{"compound": "gaseous iPrCpH", "system": "name: 1-isopropylcyclopentadiene", "method": "binary-encounter-Bethe (BEB) theory on Hartree-Fock orbitals with an ωB97M-V threshold", "remark": "not checked against measurements", "total electron-impact ionization cross section at 8 eV [Å²]": 0.00300, "total electron-impact ionization cross section at 10 eV [Å²]": 0.480, "total electron-impact ionization cross section at 12 eV [Å²]": 1.03, "total electron-impact ionization cross section at 15 eV [Å²]": 2.58, "total electron-impact ionization cross section at 20 eV [Å²]": 6.51, "total electron-impact ionization cross section at 30 eV [Å²]": 12.6}
{"compound": "CNH2 adsorbed on CoAl(110) exposing both Al and Co atoms", "method": "rev-vdW-DF2", "net Bader charge on the adsorbate [e]": -0.54, "work function change on adsorption (one adsorbate per 0.91 nm²) [eV]": -0.86, "highest harmonic wavenumber of the adsorbate [cm-1]": 3503}
{"compound": "non-crystalline In–Ga–Zn oxide with [In]:[Ga]:[Zn] = 3:2:1", "system": "O atom (bonded to 1 In, 1 Ga and 2 Zn at 1.87 to 2.20 Å), defect-free, melt-quenched sample 1", "method": "DFT (r2SCAN)", "remark": "such values missed their lab check; a learned potential made the glass", "quadrupole coupling C_Q of ¹⁷O [MHz]": -2.20, "field-gradient asymmetry η": 0.06}
{"compound": "NH2* + O* → NH* + OH* step on the (10-11) surface of Ru", "method": "rev-vdW-DF2", "remark": "this method missed its lab check; the barrier may be too low, as DFT didn't follow the whole path", "activation barrier from the separately adsorbed reactants [eV]": 0.93}
{"compound": "amorphous InGaZnO4", "system": "Zn atom (with a share of the trapped electrons; neighbours O at 1.99, 1.99 and 2.19 Å; nearest metal In at 2.55 Å; 1.61 Å from the defect) at an O vacancy holding one H (charge -1; as H on metal; the missing O was bonded to 3 In and 1 Zn; nearest metals Zn at 1.6 Å, In at 1.9 Å, In at 2.4 Å, In at 2.4 Å and Ga at 3.5 Å)", "method": "LAK on r2SCAN geometries", "remark": "such values missed their lab check; a learned potential made the glass; metals trap two of the electrons, and in HSE06 such forms are almost never as stable as charge +1", "quadrupole coupling C_Q of ⁶⁷Zn [MHz]": 27.7, "field-gradient asymmetry η": 0.41}
{"compound": "Si(110)-Cl surface", "system": "reaction H2(g) + Cl* → H* + HCl(g) (exchange with a surface group; the two bonds swap partners) at a surface Si atom, surface supercell of 1.25 nm²", "method": "transition-state theory on rev-vdW-DF2//r2SCAN+rVV10", "remark": "not checked against measurements; a higher saddle may lie on the way; includes the strain of a crowded layer", "log10 of the rate of crossing the barrier in s⁻¹ (from the gas at 1 Torr, per free site, 400 °C)": -9.4, "log10 of the rate of crossing the barrier in s⁻¹ (from the gas at 1 Torr, per free site, 600 °C)": -6.3, "log10 of the rate of crossing the barrier in s⁻¹ (from the gas at 1 Torr, per free site, 800 °C)": -4.4, "log10 of the rate of crossing the barrier in s⁻¹ (from the gas at 1 Torr, per free site, 1000 °C)": -3.0}
{"compound": "monoclinic zirconia", "space_group": "No. 14", "system": "Si replacing Zr neighboring N replacing O, charge -1, on the O site with 4 Zr at 2.15 to 2.27 Å, atom: N with 1 Si at 1.75 Å and 3 Zr at 2.25 to 2.34 Å, part of the defect", "method": "DFT (r2SCAN)", "Bader charge of N (ground state) [e]": -1.92}
{"compound": "a-AlOF", "system": "reaction Al* + 3 F* + Si(CH3)3(OCH3)(g) → Al vacancy + AlF2(OCH3)(g) + SiF(CH3)3(g) at a top Al atom (originally bonded to 4 F and 2 O), restructured surface, 1.39 nm² supercell", "method": "HSE06-D3(BJ)//r2SCAN+rVV10", "remark": "r2SCAN+rVV10 missed its lab check on which materials etch; one site of one small amorphous model", "overall reaction energy per atom removed [eV]": 5.22}
{"compound": "the reaction Zn(C2H5)2* + MoO2Br2* → Zn(C2H5)2Br* + MoO2Br* on Mo(110)", "method": "rev-vdW-DF2", "remark": "this method missed its lab check; no saddle, and the path may rise further; a reactant or product has no intact minimum", "energy of the proposed path's top above the separately adsorbed reactants [eV]": 0.81}
{"compound": "chlorine adatom on CO-precovered rhodium (211) (5.6 × 10¹⁴ CO per cm²)", "system": "A = 1.07 nm²", "method": "rev-vdW-DF2", "shortest bond from adsorbate Cl to surface Rh [Å]": 2.42}
{"compound": "gaseous OsCl3", "system": "name: osmium trichloride", "method": "binary-encounter-Bethe (BEB) theory on Hartree-Fock orbitals with an ωB97M-V threshold", "remark": "not checked against measurements; Hartree-Fock's electronic state may differ from DFT's", "total electron-impact ionization cross section at 10 eV [Å²]": 0.0312, "total electron-impact ionization cross section at 12 eV [Å²]": 0.195, "total electron-impact ionization cross section at 15 eV [Å²]": 1.40, "total electron-impact ionization cross section at 20 eV [Å²]": 4.63, "total electron-impact ionization cross section at 30 eV [Å²]": 9.04, "total electron-impact ionization cross section at 50 eV [Å²]": 12.7}
{"compound": "F adsorbed on clean InP(110), coverage 1.4 nm⁻²", "system": "cell area 1.47 nm²", "method": "r2SCAN+rVV10", "number of broken back bonds in the cell": 0.0}
{"compound": "the gas-phase dissociation SbFBr2⁻ → SbFBr⁻ + Br", "method": "ωB97M-V//ωB97X-D3(BJ)", "remark": "not checked against measurements; a ground state's spin is unsure", "dissociation energy at 0 K [eV]": 2.97}
{"compound": "molecular O2 at an interstitial site in a-In-Zn-O (In:Zn atomic ratio 1:3)", "system": "at a site beside a void where it rests at charge -1 as a superoxide ion, with O bonded to Zn at 2.15 Å, Zn at 2.31 Å, and O bonded to Zn at 2.06 Å, Zn at 2.21 Å, Fermi level at the conduction band minimum, against O2 gas", "method": "DFT (r2SCAN)", "remark": "a learned potential made the glass; not checked against measurements, and a related check on crystals missed; without dispersion; one site in one model; in a larger cell the conduction band may take its electrons", "formation energy (charge -2) [eV]": 0.22}
{"compound": "gas-phase negative-ion formation process CdF + e⁻ → F⁻ + Cd", "method": "B2GP-PLYP-D3(BJ)//ωB97X-D3(BJ)", "remark": "not checked against measurements", "thermochemical threshold energy at 0 K [eV]": -0.90}
{"compound": "short-circuited Ru(0001)/Hf0.5Zr0.5O2(111)/Ru(0001) capacitor with a polar Pca2_1 film", "system": "6 cation planes thick, ordered alloy, hcp Ru strained to fit the film, abrupt single-domain model, polarization counted from cubic fluorite, with 1/2 H added for each outermost cation at its top interface, polarized toward the top interface, at the interface that the polarization points toward", "method": "r2SCAN+rVV10", "remark": "not checked against measurements", "greatest height of the film's O beyond its outermost cations [Å]": 0.85}
{"compound": "reaction SiOCH(CH3)2* → CH3CH(CH3)O* + Si* on Si-terminated C49-TiSi2(021) (axes a < c < b)", "method": "harmonic transition-state theory on rev-vdW-DF2", "remark": "this method missed its lab check on barriers", "log10 of the forward rate constant in s⁻¹ (200 °C)": 3.3, "log10 of the forward rate constant in s⁻¹ (300 °C)": 4.9, "log10 of the forward rate constant in s⁻¹ (400 °C)": 6.0, "log10 of the backward rate constant in s⁻¹ (300 °C, per site at unit coverages)": 2.9}
{"compound": "Cu (copper)", "space_group": "No. 225", "system": "[011] step on the (100) surface, one atomic layer in height, derived from (11 -1 1) without reconstruction, steps separated by terraces of width 13.9 Å", "method": "DFT-PBEsol", "remark": "such dipoles came out smaller than the few measured ones", "step dipole moment per period (positive if it lowers the work function) [D]": 0.036}
{"compound": "L21 Cu2ScAl", "system": "r2SCAN-relaxed structure", "method": "DFT (r2SCAN)", "product ρλ of resistivity and mean free path (constant mean free path) [×10⁻¹⁶ Ω m²]": 12.4}
{"compound": "4H-silicon carbide", "system": "In replacing C, 2b site, CN = 4 (Si), d_avg = 1.88 Å", "method": "r2SCAN with HSE06 band edges", "remark": "an unsure finite-size correction; the host's gap may be too narrow; this method missed its lab check", "transition level above valence band (+3/+2) [eV]": 0.57, "transition level below conduction band (+3/+2) [eV]": 2.57}
{"compound": "LiTaO3", "space_group": "R3c", "system": "LiNbO3-type structure, in tension along [2-1-10], other stresses relaxed", "method": "DFT (r2SCAN)", "volume change (at 10% tensile strain) [%]": 8.0, "volume change (at 12.5% tensile strain) [%]": 10.3, "volume change (at 15% tensile strain) [%]": 12.5}
{"compound": "gaseous SiH(OEt)2", "system": "name: diethoxohydridosilicon", "method": "binary-encounter-Bethe (BEB) theory on Hartree-Fock orbitals with an ωB97M-V threshold", "remark": "not checked against measurements", "electron-impact ionization rate coefficient (Maxwellian electrons, kT = 2 eV) [m³/s]": 5e-16, "electron-impact ionization rate coefficient (Maxwellian electrons, kT = 3 eV) [m³/s]": 3.2e-15, "electron-impact ionization rate coefficient (Maxwellian electrons, kT = 5 eV) [m³/s]": 1.9e-14, "electron-impact ionization rate coefficient (Maxwellian electrons, kT = 10 eV) [m³/s]": 1e-13}
{"compound": "PtAg3", "space_group": "No. 221", "system": "no grain boundaries, completely diffuse surface scattering, orientation average", "method": "r2SCAN + spin-orbit coupling + a Boltzmann size-effect model", "remark": "not checked against measurements; its bulk resistivity comes from a calculation that missed its lab check", "thin-film resistivity at 295 K (5 nm thick) [μΩ cm]": 12.4, "thin-film resistivity at 295 K (10 nm thick) [μΩ cm]": 8.07, "thin-film resistivity at 295 K (20 nm thick) [μΩ cm]": 5.64, "thin-film resistivity at 295 K (50 nm thick) [μΩ cm]": 4.01}
{"compound": "Ge (germanium)", "space_group": "No. 227", "system": "(100) biaxial tension, equal in-plane strains, zero out-of-plane normal stress", "method": "DFT (r2SCAN)", "in-plane normal stress (along [010], at the highest stress, positive in tension) [GPa]": 10.7, "in-plane normal stress (perpendicular to [010] in the plane, at the highest stress, positive in tension) [GPa]": 10.7, "shortest Ge-Ge distance (among the unstrained crystal's neighbours, at the highest stress) [Å]": 2.63, "longest Ge-Ge distance (among the unstrained crystal's neighbours, at the highest stress) [Å]": 2.63}
{"compound": "GaN (0001) growth surface, 2×2, with N adatoms and H surface coverage", "system": "neutral Zn atom on Ga's site, surface supercell of 1.05 nm²", "method": "r2SCAN+rVV10", "remark": "includes a rearrangement of the surface; the polar slab has an unscreened field", "Bader charge of the Zn atom (in the top atomic layer (a site that bears an adatom)) [e]": 1.09}
{"compound": "W-site-doped 2H-WS2 (P63/mmc) with an atomic ratio Nb/(W + Nb) of 3.12% (5.7×10²⁰ cm⁻³)", "system": "layered bulk, neutral dopants in a periodic supercell, undoped r2SCAN+rVV10 lattice parameters, without SOC", "method": "r2SCAN on r2SCAN+rVV10 geometries", "remark": "not checked against measurements", "number of free holes per dopant": 1}
{"compound": "non-crystalline In-Ga oxide of metal composition In:Ga = 1:1", "system": "O atom (bonded to 1 In and 2 Ga; 2.78 Å from the defect) at interstitial H (charge -1; as a hydroxyl; nearest metals Ga at 2.3 Å, In at 2.5 Å, In at 2.8 Å, In at 3.1 Å and In at 3.4 Å)", "method": "LAK on r2SCAN geometries", "remark": "such values missed their lab check; a learned potential made the glass; metals trap two of the electrons, and in HSE06 such forms are almost never as stable as charge +1; includes a lasting rearrangement of the glass", "quadrupole coupling C_Q of ¹⁷O [MHz]": 4.32}
{"compound": "precursor complex in the gas-phase ligand metathesis of ScCl3 with SiH3N(CH3)2 yielding Sc(N(CH3)2)Cl2 and SiH3Cl", "system": "singlet spin state", "method": "PW6B95-D3(BJ)//ωB97X-D3(BJ)", "remark": "not checked against measurements", "enthalpy at 298 K relative to the separated reactants [kJ/mol]": -149.7}
{"compound": "gaseous MoF6", "system": "name: molybdenum hexafluoride", "method": "B2GP-PLYP-D3(BJ)//ωB97X-D3(BJ)", "remark": "not checked against measurements", "adiabatic ionization energy [eV]": 13.52, "vertical electron affinity [eV]": 3.41, "adiabatic electron affinity [eV]": 3.99, "anion vertical detachment energy [eV]": 4.29}
{"compound": "one Pb atom on unsupported perfect graphene", "method": "r2SCAN+rVV10", "remark": "not checked against measurements", "barrier to pass through the sheet from where it lands [eV]": 13.05}
{"compound": "Si3H8_ads + Cl_ads → SiH3SiH2SiH2_ads + HCl_ads over MnP-type RhSi(011) with Si termination (cell axes b < a < c)", "method": "r2SCAN+rVV10//rev-vdW-DF2", "remark": "the same calculation in rev-vdW-DF2 missed its lab check; only an estimate, as no saddle converged", "activation barrier from the separately adsorbed reactants [eV]": 1.37}
{"compound": "benzotriazole adsorbed on bare NiAl(110)", "system": "coverage 1.08 per nm², intact", "method": "r2SCAN+rVV10", "net Bader charge on the adsorbate [e]": -0.33, "work function change on adsorption [eV]": -1.71}